Q: What does RPBE give for O at the coincidence interface of Mo(110) with Ti(0001) (one solute atom per 1.05 nm², matched at 15:14 surface cells, rotated by 0.4°, Ti strained by 1.4% and -0.6%) (remark: not checked against measurements; an idealized interface, with no sites tried inside the Ti; the partner has distorted; a lower, rearranged form isn't counted)?
A: The E_seg at the most stable segregation site, relative to an interstitial site in bulk Mo (negative if bound) is -4.32 eV.

Q: What does r²SCAN give for C at the Σ9 (221)[1-10] symmetric tilt grain boundary in bcc Mo (substituting for Mo 2.6 Å from the boundary plane, one solute atom per 0.89 nm²) (remark: this method missed its lab check; the solute relaxes over 1 Å off that site)?
A: The E_seg vs. interstitial solute in bulk Mo (E_seg < 0: segregation favored) is -1.43 eV.